| Crystal | Space group | Functional | Result |
|---|---|---|---|
| C16H8Ag2F6N2O4 | C2/c | r2SCAN+rVV10 | average partial charge on silver by Bader partitioning 0.70 e; average partial charge on carbon by Bader partitioning 0.59 e; average partial charge on oxygen by Bader partitioning -1.24 e; average partial charge on nitrogen by Bader partitioning -1.27 e; average partial charge on hydrogen by Bader partitioning 0.10 e; average partial charge on fluorine by Bader partitioning -0.68 e |
| In3NiNb12 | Pmmm | r2SCAN meta-GGA | average partial charge on niobium by Bader partitioning 0.29 e; average partial charge on nickel by Bader partitioning -1.04 e; average partial charge on indium by Bader partitioning -0.81 e |